Simulation summary

r²SCAN gives tetragonal intermetallic Nb2Pt (space group #140) (remark: without LO-TO splitting) an ω_max(Γ) of 264 cm-1.